Simulation summary

compound & symmetry & system & theory & adsorption energy of whole H2O in r2SCAN [eV] \\
\hline
Mo$_2$CoB$_2$ & Immm & (1 1 2) facet & r²SCAN & -0.83 \\
Zr$_2$SnN & P6$_3$/mmc & (0001) facet & r²SCAN & -0.81 \\
hafnium indium carbide MAX phase & - & (0001) facet & r²SCAN & -1.00 \\
Li$_5$Ga$_4$ & P$\bar{3}$m1 & (0001) facet & r²SCAN & -0.64 \\
ScIn2 & Cmmm & (010) surface & r²SCAN & -0.90 \\
Ta$_2$Ni$_3$Si & P6$_3$/mmc & (11$\bar{2}$2) facet & r²SCAN & -1.10 \\
Zr$_5$As$_2$Te$_4$ & C2/m & (2 0 $\bar{1}$) facet & r²SCAN & -0.77 \\
Hf$_2$Ni$_2$Pd & P4/mbm & (2 0 1) facet & r²SCAN & -1.04 \\
α-BaZn$_2$As$_2$ & - & (0 0 1) facet & r²SCAN & -0.82 \\
Nb$_2$Cr$_2$C$_3$ & R$\bar{3}$m & (10$\bar{1}$7) facet & r²SCAN & -0.69 \\
Sc$_2$MgO & R$\bar{3}$m & (10$\bar{1}$4) facet & r²SCAN & -0.82 \\
Ti$_3$Ta$_2$C$_4$ & C2/m & (3 1 $\bar{2}$) facet & r²SCAN & -0.77 \\